{"compound": "C dangling bond (backed by three Si) with the C replaced by B, near the interface of Al2O3 on 4H-SiC(0001)", "system": "1.1 Å from the Al2O3/4H-SiC(000-1) C-face interface (interface 2), on the 4H-SiC side", "method": "hybrid DFT (HSE06)", "remark": "one site in one model; not checked against measurements", "passivation reaction energy (negative if exothermic) exchanging atoms with α-rhombohedral B and graphite (Fermi level at mid-gap of 4H-SiC) [eV]": 1.33}